First-principles data

| Crystal | Space group | Case | Method | Phonon frequency at which cumulative κ$_{lat}$ reaches 50% of the total [cm-1] | Phonon frequency at which cumulative κ$_{lat}$ reaches 90% of the total [cm-1] |
|---|---|---|---|---|---|
| CuSbS$_{3}$ | #148 | T/K = 300 | r2SCAN+rVV10 | 46 | 111 |
| Ca3FeRhO6 | R-3c | at 600 K | r2SCAN+U | 90 | 292 |
| zinc indium telluride | #82 | T/K = 600 | r2SCAN+rVV10 | 28 | 55 |
| MnP-type palladium monogermanide | #62 | T/K = 300 | r²SCAN | 52 | 124 |
| K2MgSn2S6 | C2/m | at 600 K | r2SCAN+rVV10 | 48 | 159 |
| sulvanite-type Cu3TaSe4 | P-43m | at 300 K | r²SCAN | 29 | 58 |
| Nd4Cu2O7 | C2/m | at 300 K | r²SCAN | 74 | 409 |
| Tb3CuSiS7 | P63 | at 600 K | r²SCAN | 40 | 100 |